DFT results

DFT-PBEsol predicts that the (10$\bar{1}$0) SrAg$_{4}$Sb$_{2}$ surface in R$\bar{3}$m, #166 (slab thickness = 6.8 Å) has a surface energy of 0.92 J/m². PET-OMAD-S (machine-learned potential) gives RuIr$_{3}$ in Pm$\bar{3}$m, #221 a Debye temperature Θ$_{D}$ from the average sound velocity of 493.5 K. revPBE predicts that Al$_{2}$Ga$_{6}$PAs$_{7}$ in Cm, #8 has a formation energy from the elements of -0.40 eV atom⁻¹. MACE-MPA-0 (machine-learned potential) predicts that the (110) CsCl-type VMn surface (slab thickness = 8.1 Å) has a surface energy of 2.66 J/m². DFT-PBEsol gives a neutral missing Cs atom (v$_{\mathrm{Cs}}$) (site 3 of 3) in caesium manganese chloride (CsMnCl$_{3}$) in R3m, #160 (relative to the pure elements, supercell of 30 atoms) a formation energy E$_{f}$ of 3.93 eV. DFT-PBEsol gives the (010) surface of SnSiO4 in Cmmm (13.0 Å film) an E$_{vac}$ − E$_{CBM}$ of 5.90 eV. DFT (LDA) gives the (010) HfTiSi$_{4}$ surface in Amm2, #38 (slab thickness = 7.2 Å) a mean density of states in a window of roughly ±0.2 eV centred on E$_{F}$ of 0.704 states/eV per atom. DFT (LDA) predicts that rock-salt indium mononitride (remark: doubtful: so small a gap may close between the k-points) has a computed band gap of 0.02 eV. Experiment gives InN (phase not stated) a band gap of 0.7 eV (approximate, revised value).